First-principles data

A surface Hf atom (bonded to 5 O, and to Cl of the adsorbate; 1.7 Å below the adsorbate-free surface's top heavy atom) beside reacted SiMe3Cl (split into C3H9Si (on O) and Cl (on Hf)) on bare non-crystalline HfO$_{2}$ (areal coverage of 0.84 per square nanometer) was studied in PBEsol ΔSCF on r²SCAN+rVV10 geometries (remark: its lab check passed, but had no case like this; one small patch, and a learned potential made the glass; its calibration, in a metal, may not carry over; other products may be lower; less sure for a transition metal in a compound), where its core-level Hf 4f7/2 binding energy (from the vacuum level of the adsorbate-free surface, calibrated to one measured line) equals 21.67 eV. A Hf atom (bonded to 4 N, and to 2 O of the surface) of intact adsorbed Hf(NEtMe)4 on Mo(110), with half a layer of O in threefold hollows (2×1) (coverage 0.55 per nm²) was studied in PBEsol ΔSCF on r²SCAN+rVV10 geometries (remark: its lab check passed, but had no case like this; its calibration, in a metal, may not carry over; at best metastable, as a reacted form is lower; less sure for a transition metal in a compound), where its core-level Hf 4f7/2 binding energy (from the Fermi level, calibrated to one measured line) equals 15.35 eV.